Computed values

At the TASK on r²SCAN geometries level, germanium-doped 4H-SiC (P6_3mc) with [Ge_Si] = 7.6×10²⁰ cm⁻³ (1.56% of that sublattice) (periodic array of neutral dopants, site beside 4 C (hexagonal), at the undoped r2SCAN lattice, site symmetry 3m, no spin-orbit coupling) (remark: not checked against measurements; another form is close in energy, and other methods may prefer it) shows a ΔE_VBM (doped minus undoped, host cores aligned) of 0.006 eV, a valence-band-edge spectral weight after doping of 99 %, a proportion of the VBM wavefunction residing on Ge of 0.6 %, a shift of the conduction band minimum on doping, referenced to the host atomic cores of 0.013 eV, a band-unfolding weight of the CBM state of 99 % and a Ge contribution to the conduction band minimum of 1.0 %.
According to r²SCAN, the I1-type BSF on (0001) in Re in P6₃/mmc (under 2% tensile biaxial strain in the plane) (remark: rough) has an expansion normal to the fault plane of 0.01 Å.